Simulation summary

- ScV2Ru3 (space group P4/mmm, tetragonal): r²SCAN states at the Fermi level per eV per atom of its element (Sc 3d) 0.22, states at the Fermi level per eV per atom of its element (V 3d) 1.29, states at the Fermi level per eV per atom of its element (Ru 4d) 0.39
- Zr3NiIr2Zn2In (space group Amm2, orthorhombic): r²SCAN states at the Fermi level per eV per atom of its element (Zr 4d) 0.83, states at the Fermi level per eV per atom of its element (Ni 3d) 0.43, states at the Fermi level per eV per atom of its element (Ir 5d) 0.38, states at the Fermi level per eV per atom of its element (Zn 3d) 0.012, states at the Fermi level per eV per atom of its element (In 5s) 0.042, states at the Fermi level per eV per atom of its element (In 5p) 0.48
- Ba2Ir4In13 (space group Cmc21, orthorhombic): r²SCAN states at the Fermi level per eV per atom of its element (Ba 5d) 0.26, states at the Fermi level per eV per atom of its element (Ir 5d) 0.37, states at the Fermi level per eV per atom of its element (In 5s) 0.036, states at the Fermi level per eV per atom of its element (In 5p) 0.21
- Fe2Pd3Pt (space group Cmmm): r²SCAN states at the Fermi level per eV per atom of its element (Fe 3d) 0.79, states at the Fermi level per eV per atom of its element (Pd 4d) 0.36, states at the Fermi level per eV per atom of its element (Pt 5d) 0.46
- Ba6Se3SBr2 (space group C2/m, monoclinic): r2SCAN+rVV10 states at the Fermi level per eV per atom of its element (Ba 5d) 0.60, states at the Fermi level per eV per atom of its element (Se 4p) 0.032, states at the Fermi level per eV per atom of its element (S 3p) 0.034, states at the Fermi level per eV per atom of its element (Br 4p) 0.026
- FeCo6Ge3 (space group P21/m): r²SCAN states at the Fermi level per eV per atom of its element (Fe 3d) 0.22, states at the Fermi level per eV per atom of its element (Co 3d) 0.43, states at the Fermi level per eV per atom of its element (Ge 4s) 0.067, states at the Fermi level per eV per atom of its element (Ge 4p) 0.16
- Sr4PtAsO (space group I4mm): r2SCAN+rVV10 states at the Fermi level per eV per atom of its element (Sr 4d) 0.34, states at the Fermi level per eV per atom of its element (Pt 5d) 0.065, states at the Fermi level per eV per atom of its element (As 4s) 0.015, states at the Fermi level per eV per atom of its element (As 4p) 0.12, states at the Fermi level per eV per atom of its element (O 2p) 0.027
- CrRh4CuAl2 (space group P4/mmm, tetragonal): r²SCAN states at the Fermi level per eV per atom of its element (Cr 3d) 0.53, states at the Fermi level per eV per atom of its element (Rh 4d) 0.44, states at the Fermi level per eV per atom of its element (Cu 3d) 0.23, states at the Fermi level per eV per atom of its element (Al 3p) 0.070
- Ce2AgS4 (space group Fdd2): r²SCAN states at the Fermi level per eV per atom of its element (Ag 4d) 0.040, states at the Fermi level per eV per atom of its element (Ce 5d) 0.033, states at the Fermi level per eV per atom of its element (Ce 4f) 3.53, states at the Fermi level per eV per atom of its element (S 3p) 0.057
- VRuIr (space group Cmcm, orthorhombic): r²SCAN states at the Fermi level per eV per atom of its element (V 3d) 1.25, states at the Fermi level per eV per atom of its element (Ru 4d) 0.89, states at the Fermi level per eV per atom of its element (Ir 5d) 0.50
- Mn6NiPdN2 (space group P4/mmm): r²SCAN states at the Fermi level per eV per atom of its element (Mn 3d) 0.45, states at the Fermi level per eV per atom of its element (Ni 3d) 0.50, states at the Fermi level per eV per atom of its element (Pd 4d) 0.20, states at the Fermi level per eV per atom of its element (N 2p) 0.077
- Co2TaGa (space group Fm-3m, cubic): r²SCAN states at the Fermi level per eV per atom of its element (Co 3d) 0.15, states at the Fermi level per eV per atom of its element (Ta 5d) 0.29, states at the Fermi level per eV per atom of its element (Ga 4s) 0.005, states at the Fermi level per eV per atom of its element (Ga 4p) 0.091
- Hf2Zr2Ni2In5 (space group P2/m, monoclinic): r²SCAN states at the Fermi level per eV per atom of its element (Hf 5d) 0.63, states at the Fermi level per eV per atom of its element (Zr 4d) 0.88, states at the Fermi level per eV per atom of its element (Ni 3d) 0.46, states at the Fermi level per eV per atom of its element (In 5s) 0.017, states at the Fermi level per eV per atom of its element (In 5p) 0.16
- CaPdCu4 (space group P-6m2, hexagonal): r²SCAN states at the Fermi level per eV per atom of its element (Ca 3d) 0.18, states at the Fermi level per eV per atom of its element (Pd 4d) 0.14, states at the Fermi level per eV per atom of its element (Cu 3d) 0.093
- La3Pd2Ga2 (space group Pbcm, orthorhombic): r²SCAN states at the Fermi level per eV per atom of its element (La 5d) 0.67, states at the Fermi level per eV per atom of its element (La 4f) 0.089, states at the Fermi level per eV per atom of its element (Pd 4d) 0.16, states at the Fermi level per eV per atom of its element (Ga 4s) 0.020, states at the Fermi level per eV per atom of its element (Ga 4p) 0.56
- Y3Au (space group Cmcm, orthorhombic): r²SCAN states at the Fermi level per eV per atom of its element (Y 4d) 0.85, states at the Fermi level per eV per atom of its element (Au 5d) 0.060